First-principles data

NH₄OCN (P4/nmm, tetragonal) / r2SCAN+rVV10 / average Bader charge of C 2.00 e / average Bader charge of H 0.50 e / average Bader charge of O -1.28 e / average Bader charge of N -1.36 e
Ta₂Co₃Rh₃ (Pmmm, orthorhombic) / DFT-r2SCAN / average Bader charge of Ta 1.43 e / average Bader charge of Co -0.14 e / average Bader charge of Rh -0.81 e
La₈RuPd₂C (P2/m, monoclinic) / DFT-r2SCAN / average Bader charge of La 0.98 e / average Bader charge of Ru -2.12 e / average Bader charge of Pd -1.81 e / average Bader charge of C -2.06 e
LiV3I8 (R-3m) / r2SCAN+U+rVV10 / average Bader charge of Li 0.90 e / average Bader charge of V 1.29 e / average Bader charge of I -0.60 e
Nd₄Ni₇In₈ (Cmmm, orthorhombic) / DFT-r2SCAN / average Bader charge of Nd 1.46 e / average Bader charge of Ni -0.63 e / average Bader charge of In -0.18 e
La₂MoO₅ (I4/m, tetragonal) / r2SCAN+U / average Bader charge of La 2.20 e / average Bader charge of Mo 1.99 e / average Bader charge of O -1.28 e
ZnSc₆S₅ (C2/m, monoclinic) / DFT-r2SCAN / average Bader charge of Zn -1.79 e / average Bader charge of Sc 1.61 e / average Bader charge of S -1.58 e
Sc₄Ni₂CuAg (R3̄m, rhombohedral) / DFT-r2SCAN / average Bader charge of Sc 1.50 e / average Bader charge of Ni -1.57 e / average Bader charge of Cu -1.41 e / average Bader charge of Ag -1.45 e
Y₂Ir₅Ga₄ (Fmmm, orthorhombic) / DFT-r2SCAN / average Bader charge of Y 1.87 e / average Bader charge of Ir -1.10 e / average Bader charge of Ga 0.44 e
Tl3SeI (P63/mmc) / r2SCAN+rVV10 / average Bader charge of Tl 0.50 e / average Bader charge of Se -0.86 e / average Bader charge of I -0.64 e
Rb7NbAs4 (Pmn21) / r2SCAN+rVV10 / average Bader charge of Rb 0.72 e / average Bader charge of Nb 1.33 e / average Bader charge of As -1.59 e
Cs₂Ni₃S₄ (Fmmm, orthorhombic) / DFT-r2SCAN / average Bader charge of Cs 0.80 e / average Bader charge of Ni 0.49 e / average Bader charge of S -0.77 e
Ca₃PdPt₈ (R3̄m, rhombohedral) / DFT-r2SCAN / average Bader charge of Ca 1.45 e / average Bader charge of Pd -0.35 e / average Bader charge of Pt -0.50 e
YGaSi (P63/mmc) / DFT-r2SCAN / average Bader charge of Y 1.58 e / average Bader charge of Ga -0.63 e / average Bader charge of Si -0.95 e
EuSn3I8 (R-3m) / r2SCAN+rVV10 / average Bader charge of Eu 1.45 e / average Bader charge of Sn 0.97 e / average Bader charge of I -0.54 e
BaCu₃ (Pmmn, orthorhombic) / DFT-r2SCAN / average Bader charge of Ba 1.14 e / average Bader charge of Cu -0.38 e
Ti₄V₃ (P2₁/m, monoclinic) / DFT-r2SCAN / average Bader charge of Ti 0.48 e / average Bader charge of V -0.64 e
CaMgF₄ (C2/c, monoclinic) / DFT-r2SCAN / average Bader charge of Ca 1.69 e / average Bader charge of Mg 1.80 e / average Bader charge of F -0.87 e
K₆Te₂Se (Immm, orthorhombic) / r2SCAN+rVV10 / average Bader charge of K 0.77 e / average Bader charge of Te -1.54 e / average Bader charge of Se -1.56 e
PbRhH₂F₈ (C2/m, monoclinic) / r2SCAN+rVV10 / average Bader charge of Pb 1.67 e / average Bader charge of Rh 2.01 e / average Bader charge of H 0.75 e / average Bader charge of F -0.65 e
Cs₂SrSnBr₆ (P4/mmm, tetragonal) / r2SCAN+rVV10 / average Bader charge of Cs 0.89 e / average Bader charge of Sr 1.56 e / average Bader charge of Sn 1.20 e / average Bader charge of Br -0.76 e
BaCaCuTe₃ (Cmcm, orthorhombic) / r2SCAN+rVV10 / average Bader charge of Ba 1.40 e / average Bader charge of Ca 1.44 e / average Bader charge of Cu 0.19 e / average Bader charge of Te -1.01 e
Zr₂TiNi₃PdAs₄ (Pm, monoclinic) / DFT-r2SCAN / average Bader charge of Zr 1.60 e / average Bader charge of Ti 1.47 e / average Bader charge of Ni -0.20 e / average Bader charge of Pd -0.38 e / average Bader charge of As -0.93 e
Mg₂Au₂Sb (P4/mbm, tetragonal) / DFT-r2SCAN / average Bader charge of Mg 1.62 e / average Bader charge of Au -1.50 e / average Bader charge of Sb -0.25 e
ThTe₂I₂ (C2/m, monoclinic) / r2SCAN+rVV10 / average Bader charge of Th 2.07 e / average Bader charge of Te -0.45 e / average Bader charge of I -0.59 e
tellurium dioxide (Pmc2₁, orthorhombic) / r2SCAN+rVV10 / average Bader charge of Te 2.41 e / average Bader charge of O -1.20 e
La₂CoIr₄P₃ (P4̄m2, tetragonal) / DFT-r2SCAN / average Bader charge of La 1.60 e / average Bader charge of Co 0.36 e / average Bader charge of Ir -0.68 e / average Bader charge of P -0.28 e
Ag₅CuF₈ (I4̄, tetragonal) / r2SCAN+U / average Bader charge of Ag 0.87 e / average Bader charge of Cu 1.40 e / average Bader charge of F -0.72 e
RbYbInTe₃ (Cmcm, orthorhombic) / r2SCAN+rVV10 / average Bader charge of Rb 0.80 e / average Bader charge of Yb 1.50 e / average Bader charge of In 0.69 e / average Bader charge of Te -1.00 e
Zr₃VRu₄ (P4/mmm, tetragonal) / DFT-r2SCAN / average Bader charge of Zr 1.55 e / average Bader charge of V 1.06 e / average Bader charge of Ru -1.43 e
CaYAuTe3 (P21/m) / r2SCAN+rVV10 / average Bader charge of Ca 1.48 e / average Bader charge of Y 1.85 e / average Bader charge of Au -0.39 e / average Bader charge of Te -0.98 e
ZrCu₆In₆ (Immm, orthorhombic) / DFT-r2SCAN / average Bader charge of Zr 1.29 e / average Bader charge of Cu -0.24 e / average Bader charge of In 0.03 e